First-principles data

[HSE03] ZrNi4Sb (space group #216), +2.4% biaxial strain in the (001) plane: calculated electronic band gap = 0.00 eV
[HSE06 hybrid DFT] MgLi2SiS4 (space group #121), on the lattice of MgLi2SiSe4: calculated smallest valence-to-conduction band gap at the same k-point = 4.013 eV, median of the energy distribution of optical transitions = 8.196 eV
[WC] PtZn7Ag (space group #42): average volume per atom = 14.0 Å³/atom
[HSE06 hybrid DFT] NaLaZr2O6 (space group #15): average volume per atom = 17.0 Å³/atom
[r2SCAN meta-GGA] CrMoP8 (space group #5): average volume per atom = 15.6 Å³/atom
[r²SCAN+rVV10] Sn3Ge3Cl16 (space group #1), +3% uniaxial strain along [100]: maximum first-shell Ge–neighbour separation r_max = 2.499 angstrom, average strain perpendicular to the loading direction = -0.531 %
[r²SCAN+D3(BJ)] Ca2Al2S2Se3 (space group P-3m1): CBM effective mass = 0.24 m₀
[DFT (PBEsol)] KAcFeH6 (space group P3m1): ΔHf = -0.36 eV/atom